Q: What does DFT-r2SCAN give for a neutral N vacancy (site 2 of 2) in Zr4N3 [C2/m] (42-atom cell, Zr-rich)?
A: The energy of formation is 0.03 eV.